With r²SCAN+rVV10, we obtain for RbAuCl2 [P63/mmc] a calculated least direct gap of 3.92 eV and a calculated band gap with spin-orbit coupling of 3.64 eV.
Calculations on LiInMo3O8 [P3m1] with r²SCAN+U yield a calculated least direct gap of 2.22 eV.
Calculations on Rb2Bi2PaS6 [C2/m] with HSE06 yield a calculated least direct gap of 2.12 eV.
With r²SCAN+rVV10, we obtain for BaBi2S4 [P-6] a calculated least direct gap of 1.53 eV and a calculated band gap with spin-orbit coupling of 1.01 eV.
With HSE06, we obtain for Ag2HgGeS4 [I-42m] a calculated least direct gap of 1.23 eV, a calculated band gap with spin-orbit coupling of 1.21 eV and a calculated least direct gap with spin-orbit coupling of 1.21 eV.
Calculations on K2Na3OsO6 [C2/m] with HSE06 yield a calculated least direct gap of 1.51 eV.
With HSE06, we obtain for BaMn2O4 [P21/m] a calculated least direct gap of 3.06 eV.
With r2SCAN, we obtain for Sr6AmO8 [Fm-3m] a calculated least direct gap of 1.00 eV and a calculated band gap with spin-orbit coupling of 0.79 eV.